| formula | symmetry | method | remark | excess enthalpy over a mechanical mixture of P63/mmc ScZnSn and P63/mmc ScCdSn [meV atom⁻¹] |
|---|---|---|---|---|
| Sn₄CdZn₃Sc₄ | Imm2 | PET-MAD-S 1.6 (machine-learned potential) | doubtful: the cell and its end members may not have kept one structure | 11.14 |
| Sn₄Cd₃ZnSc₄ | Imm2 | DFT-PBEsol | doubtful: the cell and its end members may not have kept one structure | 7.108 |